Simulation summary

compound, case, theory, remark, energy to move a solute from a substitutional site in bulk CoSi2 to the CoSi2 fracture surface (negative if bound) [eV]
"Ti_Si at the CoSi2(111) (Si-terminated)/TaN(0001) (WC-type, Ta-terminated) coincidence interface", "1 solute per 0.86 nm², 7:12 surface unit cell match, twist angle 10.9°, TaN strain -2.2% and -2.2%", r2SCAN meta-GGA, "not checked against measurements; an idealized interface, with no sites tried inside the TaN; the conductor would break within itself first", -0.28